- AlN (P63mc) with Te on 2.78% of the N sites (1.3×10²¹ cm⁻³), periodic array of neutral dopants, at the undoped r2SCAN lattice, site symmetry m, no spin-orbit coupling: LAK on r²SCAN geometries (remark: not checked against measurements; the valence band edge is ill-defined) calculated second-lowest majority-spin impurity band in the forbidden gap, mean energy relative to the valence band edge 3.78 eV, calculated lower edge of the second-lowest majority-spin in-gap impurity band relative to the valence band maximum 3.64 eV, calculated maximum energy of the second-lowest majority-spin in-gap impurity band above the VBM 3.85 eV, filling of the second-lowest spin-majority impurity band within the gap 100 %, Te-projected weight of the second-lowest majority-spin impurity band within the bandgap 1 %, projection of the second-lowest majority-spin in-gap impurity band onto the atoms adjacent to Te 24 %
- MgZnO2 (Pmc21) with W replacing 12.5% of the Mg atoms, i.e. 2.6×10²¹ W atoms per cm³, non-SOC calculation, ordered alloy host at its undoped r2SCAN lattice constants, periodic neutral impurity array: r2SCAN meta-GGA (remark: not checked against measurements; the host is distorted throughout the cell) calculated second-lowest majority-spin impurity band in the forbidden gap, mean energy relative to the valence band edge 2.43 eV, calculated lower edge of the second-lowest majority-spin in-gap impurity band relative to the valence band maximum 2.32 eV, calculated maximum energy of the second-lowest majority-spin in-gap impurity band above the VBM 2.59 eV, filling of the second-lowest spin-majority impurity band within the gap 100 %, W-projected weight of the second-lowest majority-spin impurity band within the bandgap 68 %, projection of the second-lowest majority-spin in-gap impurity band onto the atoms adjacent to W 20 %
- 2H-WSe2 (P63/mmc) with Mn on 4.17% of the W sites (6.7×10²⁰ cm⁻³), bulk layered crystal, periodic array of neutral dopants, at the undoped r2SCAN+rVV10 lattice, site symmetry mm2, no spin-orbit coupling: r²SCAN on r²SCAN+rVV10 geometries (remark: not checked against measurements; another form is close in energy, and other methods may prefer it; the valence band edge is ill-defined) calculated second-lowest majority-spin impurity band in the forbidden gap, mean energy relative to the valence band edge 0.80 eV, calculated lower edge of the second-lowest majority-spin in-gap impurity band relative to the valence band maximum 0.58 eV, calculated maximum energy of the second-lowest majority-spin in-gap impurity band above the VBM 1.03 eV, filling of the second-lowest spin-majority impurity band within the gap 0.0 %, Mn-projected weight of the second-lowest majority-spin impurity band within the bandgap 29 %, projection of the second-lowest majority-spin in-gap impurity band onto the atoms adjacent to Mn 28 %
- GaAlAs2 (P-4m2) with O on 1.56% of the As sites (3.4×10²⁰ cm⁻³), ordered alloy, periodic array of neutral dopants, at the undoped r2SCAN lattice, site symmetry mm2, no spin-orbit coupling: r2SCAN meta-GGA (remark: not checked against measurements; another form is close in energy, and other methods may prefer it) calculated second-lowest majority-spin impurity band in the forbidden gap, mean energy relative to the valence band edge 1.43 eV, calculated lower edge of the second-lowest majority-spin in-gap impurity band relative to the valence band maximum 1.32 eV, calculated maximum energy of the second-lowest majority-spin in-gap impurity band above the VBM 1.62 eV, filling of the second-lowest spin-majority impurity band within the gap 0.0 %, O-projected weight of the second-lowest majority-spin impurity band within the bandgap 4 %, projection of the second-lowest majority-spin in-gap impurity band onto the atoms adjacent to O 45 %